Calculated properties

According to HSE06@PBE, a sheet of Ga$_2$TeSe (remark: doubtful) has an ionization energy of 5.97 eV.
According to LDA, monoclinic TiGeSi (C2/c) has a density of states within about 0.2 eV of the Fermi level of 0.353 states/eV per atom.